NiCoFe, (001) surface slab, about 11 Å thick (on the ordered crystal's own axes), with Cu for the outermost Fe / PBEsol / mean distance to the closest neighbouring atom 2.386 Å / thickness d from the bottommost to the topmost atom 9.903 Å / nearest-neighbor distance between a substituted site and the rest of the film 2.423 Å
tetragonal MgRb2Cl2Br2(100) surface [I4/mmm], 12.5 Å film / HSE06 / mean distance to the closest neighbouring atom 2.807 Å / vertical distance between the film's topmost and bottommost nuclei 10.30 Å / minimum nearest-neighbour distance 2.436 Å
hexagonal Ga3PdSr2(11-20) surface [P-6m2], 6.5 Å film / r2SCAN / mean distance to the closest neighbouring atom 2.745 Å / vertical distance between the film's topmost and bottommost nuclei 4.391 Å / minimum nearest-neighbour distance 2.403 Å
TiMnTe8 [P422] / PBEsol (remark: doubtful) / mean distance to the closest neighbouring atom 2.798 Å / cell parameter along the c axis 6.850 Å / average distance from Mn to its 8 nearest neighbors 2.793 Å
monoclinic AuK5Cl4(010) surface [C2/m], 4.4 Å film / HSE06 / mean distance to the closest neighbouring atom 3.006 Å / vertical distance between the film's topmost and bottommost nuclei 3.395 Å / minimum nearest-neighbour distance 2.972 Å
monoclinic Ga5InTe4S2 [Cm], 2D slab, 2 layers / r²SCAN+D3(BJ) / mean distance to the closest neighbouring atom 2.484 Å / thickness d from the bottommost to the topmost atom 13.30 Å / average layer-to-layer distance 7.595 Å
tetragonal V5Sb4(110) surface [I4/m], 6.9 Å film / r2SCAN / mean distance to the closest neighbouring atom 2.599 Å / vertical distance between the film's topmost and bottommost nuclei 4.848 Å / minimum nearest-neighbour distance 2.426 Å
tetragonal Fe4TaHf3(110) surface [P4/mmm], 4.3 Å film / r2SCAN / mean distance to the closest neighbouring atom 2.502 Å / vertical distance between the film's topmost and bottommost nuclei 2.530 Å / minimum nearest-neighbour distance 2.423 Å